ωB97X-V gives the transition state of the gas-phase reaction MoOF4 + C6H5OH → Mo(OC6H5)(OH)F4 (singlet path; second reactant: a molecular model of a phenolic hydroxyl; surface modeled: an oxidised carbon mask, or a resist) an absolute value of the imaginary frequency of 1386 cm^-1 and a net Hirshfeld charge on the first reactant moiety of -0.06 e.
ωB97M-V//ωB97X-D3(BJ) predicts that the gas-phase dissociation ZrO(OH)⁻ → Zr(OH) + O⁻ (remark: not checked against measurements) has a reaction energy for dissociation at 0 K of 7.27 eV.
r2SCAN + T-matrix and Boltzmann transport gives sulfur at the carbon position in 3C-SiC (q = +2, defect density 1×10²⁰ cm⁻³, without phonon-carrier scattering) (remark: this method missed its lab check on dopants that give free carriers) a mode-averaged phonon scattering rate at 2 THz due solely to defect-induced mass disorder of 0.035 ns⁻¹, a mode-averaged phonon scattering rate at 3 THz due solely to defect-induced mass disorder of 0.19 ns⁻¹, a mode-averaged phonon scattering rate at 4 THz due solely to defect-induced mass disorder of 0.71 ns⁻¹, a mode-averaged phonon scattering rate at 6 THz due solely to defect-induced mass disorder of 5.7 ns⁻¹, a mode-averaged phonon scattering rate at 8 THz due solely to defect-induced mass disorder of 30 ns⁻¹ and a mode-averaged phonon scattering rate at 12 THz due solely to defect-induced mass disorder of 17 ns⁻¹.
vdW-DF2 predicts that ClF3 adsorbed on Mo(110), with half a layer of O in threefold hollows (2×1) (coverage 0.89 per nm², reacted: split into Cl (on Mo) and 3 × F (on Mo), 3 Cl-F bonds opened) has a min. d(Cl–Mo), adsorbate Cl to surface Mo of 2.54 Å.
ωB97M-V//PBE0-D3(BJ) in PySCF gives the gas-phase reaction RuH2(CO)4 + NH3 → RuH(NH2)(CO)4 + H2 (remark: not checked against measurements) an enthalpy of reaction at 298 K of 100.7 kJ mol⁻¹.
rev-vdW-DF2 gives the reaction 5/2 [Al(CH3)2Cl]2(g) + 1/2 [RhCl3]2(g) + 3 H2(g) → RhAl(s) + 4 Al(CH3)Cl2(g) + 6 CH4(g) (remark: this method missed its lab check, putting depositions too far uphill) an electronic energy change of the reaction, ΔE of -7.49 eV, a Gibbs free energy change at 200 °C for gaseous reactants and products each at 1 bar of -9.70 eV, a Gibbs free energy change at 300 °C for gaseous reactants and products each at 1 bar of -10.21 eV and a Gibbs free energy change at 400 °C for gaseous reactants and products each at 1 bar of -10.70 eV.
r2SCAN+rVV10 gives octafluorocyclobutane adsorbed on bare C54-TiSi2(001) (molecularly adsorbed at 0.64 per nm²) (remark: the thin slab distorts; the surface is metastable, as it has a lower form; at best metastable, as a reacted form is lower in r2SCAN+rVV10) a deformation energy of the surface of 0.01 eV, a deformation energy of the adsorbate of 0.02 eV, an adsorbate-surface interaction energy relative to the deformed fragments of -0.51 eV and a non-local dispersion part of the adsorption energy of -0.29 eV.
RPBE predicts that Ti (P6$_{3}$/mmc) ((10$\bar{1}$0)[$\bar{1}$2$\bar{1}$0] shear loading, all other σ$_{ij}$ = 0) (remark: not checked against measurements; in r2SCAN the structure is unstable, or nearly so, even before it's strained; sensitive to the electronic smearing; earlier instabilities weren't tested) has a γ$_{eng}$ at τ$_{peak}$ of 10.5 %.
r2SCAN+rVV10 predicts that the reaction Si-H + CH3OH → Si-OCH3 + H2 of one molecule with one Si-H bond in amorphous SiN:H containing 20 at.% hydrogen (modeled as Si$_{44}$N$_{62}$H$_{26}$) (lowest value found among bonds of this type) (remark: this method missed its lab check on reaction energies; the glass is a bond-switching model) has a reaction energy E$_{rxn}$ (w.r.t. the isolated molecule and bare glass, by-product outgassed, negative if downhill) of -1.57 eV.
r2SCAN+rVV10//rev-vdW-DF2 gives the reaction SiH2OCH(CH2N(CH3)2)(CH3)* → dmap* + SiH2* on Ni/Si-terminated NiSi(111) (dmap: 1-dimethylamino-2-propoxide) (remark: not checked against measurements) a ΔE$_{rxn}$ (species adsorbed separately) of -0.52 eV.
ωB97M(2) with measured sublimation enthalpies gives the reaction Rh(acac)3(g) + 57/2 O3(g) → Rh(s) + 9 CO2(g) + 6 CO(g) + 57/2 O2(g) + 21/2 H2O(g) (acac: acetylacetonate) (remark: the same calculation in ωB97M-V missed its lab check) a ΔH_298K for the reaction of -110.07 eV.
ωB97M-V//PBE0-D3(BJ) gives the gas-phase reaction InMe2(NHiPr) → InMe2(NH2) + propene (remark: not checked against measurements) a Δ‡H at 298 K (one step) of 270.9 kJ mol⁻¹, a Gibbs activation energy of the one-step reaction at 298 K and 1 bar of 270 kJ mol⁻¹, a Gibbs activation energy of the one-step reaction at 500 K and 1 bar of 270 kJ mol⁻¹ and a Gibbs activation energy of the one-step reaction at 700 K and 1 bar of 269 kJ mol⁻¹.
RPBE//rev-vdW-DF2 predicts that Ni2Zn11 (I-43m) (remark: not checked against measurements) has a ΔH$_{f}$ of -0.14 eV atom⁻¹.
r2SCAN molecular dynamics gives a recoiling Si atom in Si$_{3}$N$_{4}$ (β-Si$_{3}$N$_{4}$ structure, PKA coordinated by 4 N, 182-atom supercell, 0 K, recoil direction [0.23 0.03 -0.26 1], 60° from the direction to a bonded neighbor, impact parameter 1.2 Å with the N atom 3.4 Å ahead) (remark: not checked against measurements; from the kinematics of one head-on collision with a free atom) a threshold H ion energy for any lasting displacement damage of 256 eV, a threshold He ion energy for any lasting displacement damage of 78.3 eV, a threshold B ion energy for any lasting displacement damage of 42.6 eV, a threshold F ion energy for any lasting displacement damage of 35.5 eV, a threshold Ar ion energy for any lasting displacement damage of 35.3 eV and a threshold As ion energy for any lasting displacement damage of 43.1 eV.
ωB97M-V//r2SCAN+rVV10 predicts that SiH$_{4}$ adsorbed on silicon (100)-(2×1) with one NH$_{2}$ and one H on every dimer, the NH$_{2}$ groups lined up on the same side of the row (molecularly adsorbed at 0.85 per nm²) (remark: not checked against measurements) has an adsorption energy, negative when adsorption is favourable of -0.25 eV.
r2SCAN with HSE06 band edges predicts that interstitial aluminum in ZnInGaO$_{4}$ (R3m) (remark: a lower state may be missing; a further charge may be stable) has a minimum stable charge q$_{min}$ of 2 e.
r2SCAN+rVV10 gives one Cu atom on free-standing monolayer 1H-MoSe2 with one Mo vacancy (at its deepest site) a vertical distance from the sheet midplane of 0.00 Å, a Bader charge of Cu of 0.55 e, a Hirshfeld magnetic moment of Cu of 0.55 Bohr magnetons, a net magnetic moment (spin) of 5 Bohr magnetons and a d$_{min}$(Cu–Se) of 2.52 Å.
r2SCAN+rVV10 predicts that a bilayer of H-WSTe (Te-W-S from the bottom) on MoSe2 in AbA BcB stacking (stacking written from the bottom layer up, anion sites capitalized, lattice mismatch fully accommodated by strain) (remark: not checked against measurements) has a zone-center VBM energy with the top-side vacuum level set to zero of -5.952 eV, a contribution of layer 1 from the bottom to the valence band maximum of 2 %, a contribution of layer 2 from the bottom to the valence band maximum of 98 %, an E$_{CBM}$ at K w.r.t. the vacuum above the top surface of -5.466 eV, a contribution of layer 1 from the bottom to the conduction band minimum of 100 % and a contribution of layer 2 from the bottom to the conduction band minimum of 0.00 %.
r2SCAN-D4//PBE0-D3(BJ) predicts that the gas-phase reaction Co(OAc)2 → Co(OAc) + OAc (remark: not checked against measurements) has a bond dissociation enthalpy, ΔH_298 of 447.9 kJ mol⁻¹.
r2SCAN meta-GGA gives the 10 O atoms (those within 4 Å of the defect) at an O vacancy (charge +2; the missing O was bonded to 2 In and 2 Zn; nearest metals In at 2.2 Å, Zn at 2.3 Å, Zn at 2.4 Å, In at 2.5 Å and In at 3.4 Å) in amorphous In-Ga-Zn-O (In:Ga:Zn = 4:2:3) (remark: not checked against measurements; a learned potential made the glass; without the cell's charged background, about 0.2 eV higher per unit of positive charge) an average initial-state O 1s BE shift vs. the same atoms in the defect-free cell of 0.34 eV.
harmonic transition-state theory on RPBE//rev-vdW-DF2 gives the reaction Ti(CH3)Cl3* + H* → TiCl3* + CH4* on N/Ti-terminated TiN(100) a log10 k$_{fwd}$ (s⁻¹ per site, unit coverages) at 200 °C of 9.2, a log10 k$_{fwd}$ (s⁻¹ per site, unit coverages) at 300 °C of 9.9, a log10 k$_{fwd}$ (s⁻¹ per site, unit coverages) at 400 °C of 10.3 and a log10 of the reverse reaction rate per site in s⁻¹ at unit coverages and 300 °C of 4.6.
rev-vdW-DF2 gives the reaction SiCl3CH2CHCH2* → CH2CHCH2* + SiCl3* on Si-terminated PtSi(011) (axes b < a < c) (remark: not checked against measurements) a ΔE$_{rxn}$ (species adsorbed separately) of -0.43 eV.
r2SCAN+rVV10 predicts that In_S in free-standing monolayer 2H-WS$_{2}$ has a favored charge state with the Fermi energy at the gap centre of 0.00 e.
DD-r2SCAN gives carbon at the oxygen position in ordered Hf$_{0.5}$Zr$_{0.5}$O$_{2}$ (Pc) (ordered alloy, ground-state structure in each charge state) (remark: not checked against measurements) a relaxation volume for q = +2, E$_{F}$ at the VBM of 5.0 Å^3, a relaxation volume in charge state +2 with the Fermi level at the conduction band minimum of 9.3 Å^3, a dE_f/dε_∥ ((001) biaxial strain, tension positive, charge state +2, E$_{F}$ = E$_{VBM}$) of -22 meV/% and a strain sensitivity of the charged-state formation energy at the VBM, q = +2, uniaxial tensile stress along [100], signed per unit tensile strain of 3 meV/%.
RPBE//r2SCAN+rVV10 predicts that the reaction Te (adatom) + Si (top layer) → Te (top layer) + Si (adatom) (an adatom's exchange into the top layer) on clean Si(001)-2×1 with −3.0% in-plane biaxial strain (2.22 nm² slab cell) (remark: not checked against measurements) has a reaction energy (negative = exothermic) of 0.96 eV and an energy of reaction to the product, lowest-energy site found of 0.45 eV.
harmonic transition-state theory on RPBE//rev-vdW-DF2 gives SiHCl$_{2}$* → SiCl$_{2}$* + H* on the Si-terminated Mo$_{5}$Si$_{3}$(110) surface a decadic logarithm of the forward rate coefficient in s⁻¹ at 200 °C of 5.7, a decadic logarithm of the forward rate coefficient in s⁻¹ at 300 °C of 7.0, a decadic logarithm of the forward rate coefficient in s⁻¹ at 400 °C of 8.0 and a log10 of the reverse reaction rate per site in s⁻¹ at unit coverages and 300 °C of 5.8.
rev-vdW-DF2//r2SCAN+rVV10 predicts that the reaction Y* + F* + Hhfac(g) → Y(hfac)* + HF(g) at a top Y atom (originally bonded to 3 O and 3 F) on fluorinated (111) facet of bixbyite Y$_{2}$O$_{3}$ carrying 3.1 F per square nanometre (lateral cell area of 1.94 nm²) (remark: not checked against measurements; a state may be metastable) has a reaction energy for uptake of the ligand of 0.30 eV.
ωB97M-V/C-PCM//B3LYP-D4 with no outer waters and a literature proton hydration energy gives the aqueous equilibrium [WOF3(OH)(H2O)] ⇌ [WO2F3(H2O)]⁻ + H⁺ (remark: the same calculation in ωB97M-V/SMD missed its lab check) a pKa value at 25 °C of -5.9.
scalar-relativistic r2SCAN gives an isolated neutral Li–Ta atom pair (lowest-energy state found, classical scattering from the repulsive branch, Ta incident on Li at rest, as a function of laboratory energy) (remark: not checked against measurements) a stopping cross section due to elastic nuclear collisions at 2707 eV of 405 eV Å², a stopping cross section due to elastic nuclear collisions at 8122 eV of 653 eV Å², a stopping cross section due to elastic nuclear collisions at 27073 eV of 985 eV Å² and a stopping cross section due to elastic nuclear collisions at 81220 eV of 1250 eV Å².
HSE06 hybrid DFT gives a vacancy of Ga next to interstitial H in zinc-blende GaAs (F-43m) (charge 0, spin 1, about Cs symmetry, nucleus: As with 3 Ga at 2.44 to 2.47 Å, 3.68 Å from the atom with the most spin) (remark: the ground state is unsure; the isotropic part lacks core polarization; in a test radical the isotropic part was over 25% off the all-electron value) a ⁷⁵As hyperfine principal component A$_{1}$ (ordered by increasing magnitude) of 179 MHz, an intermediate-magnitude principal value of the ⁷⁵As hyperfine tensor of 182 MHz and a largest-magnitude principal value of the ⁷⁵As hyperfine tensor of 300 MHz.
r2SCAN meta-GGA gives an In atom (bonded to 6 O; 2.37 Å from the defect) at an O vacancy (charge +2; the missing O was bonded to 4 In; nearest metals In at 2.4 Å, In at 2.4 Å, In at 2.5 Å, In at 2.7 Å and Zn at 3.0 Å) in a-InZnO (In:Zn = 1:2) (remark: such values missed their lab check, which had only other elements; a learned potential made the glass; the structure isn't a minimum in HSE06) a C_Q(¹¹⁵In) of 134 MHz and an electric field gradient asymmetry parameter of 0.29.
transition-state theory on r2SCAN+rVV10 gives the reaction Ru(tmm)(CO)3 → Ru(tmm)(CO)2* + CO* (Ru(tmm)(CO)3 = tricarbonyl(trimethylenemethane)ruthenium) at a full inhibitor layer of benzaldehyde (bound by benzaldehyde → C7H5O* + ½ H2; 2.5 per nm²), less one molecule per cell, on bare ruthenium(0001) (surface cell area 1.57 nm², p = 10 Pa) (remark: not checked against measurements; from a constrained structure, not a true saddle; the inhibitors move aside, over an unknown barrier; the rate leaves out the wait in a deeper state, so may be far too fast; the top may be a constrained point on the way into the layer; with estimated vibrations) a lg(r$_{net}$ / s⁻¹) per site, competing pathways excluded, T = 150 °C of 2.0, a lg(r$_{net}$ / s⁻¹) per site, competing pathways excluded, T = 250 °C of 1.3 and a lg(r$_{net}$ / s⁻¹) per site, competing pathways excluded, T = 350 °C of 0.8.